compound & space group & system & functional & remark & me* [m₀] \\
\hline
CdCl2 & R-3m, #166 & 2D sheet, 1L nanosheet & rev-vdW-DF2 & - & 0.46 \\
Pb6S5Te & C2/m, #12 & - & DFT (PBEsol) & doubtful: the gap is so narrow that the bands may be inverted & 0.12 \\
Pb2SnMgTeS3 & P-1 & - & DFT (PBEsol) & doubtful: the gap is so narrow that the bands may be inverted & 0.24 \\
SrCa2Te3 & P-3m1 & - & GAM & - & 0.37 \\
CaAu2GeS4 & I222 & - & DFT (r2SCAN) & - & 0.33 \\
HfZr2S2Se4 & Cm & - & HSE06+D3(BJ) & doubtful & 0.55 \\
NbK3Se2Te2 & Fmm2, #42 & - & optPBE-vdW & - & 0.97 \\
AlSr2GeP & P2_1/m, #11 & - & r2SCAN+SOC & - & 0.42 \\